Calculated properties

| crystal | symmetry | case | functional | result |
|---|---|---|---|---|
| In₄P₃Sb | Amm2 | biaxially strained by +1.5% in the (100) plane, cell otherwise fixed | DFT (r2SCAN) | average nearest-neighbor distance 2.619 Å; shortest In–X distance (X in the first shell) 2.574 Å; maximum distance from In to its first-shell neighbors 2.791 Å |
| wurtzite InN | - | under uniaxial strain of -2.4% in the [112̄0] direction, other dimensions fixed | DFT (r2SCAN) | average nearest-neighbor distance 2.143 Å; shortest N–X distance (X in the first shell) 2.143 Å; maximum distance from N to its first-shell neighbors 2.155 Å |